Simulation summary

According to r2SCAN+rVV10, the reaction MoO2Br2 → MoO2Br* + Br* on distorted bare cubic TaN(100) surface (1.54 nm² cell) (remark: a structure isn't fully relaxed; other bonds change too; the ideal slab's distortion is peculiar to this cell) has a d_TS(Mo–Br) of the bond cleaved in the reaction of 3.50 Å, a lower bound on ν_imag of the transition state of 38 cm-1 and a ΔE_ZPE of the transition state with respect to the isolated reactants of 0.03 eV.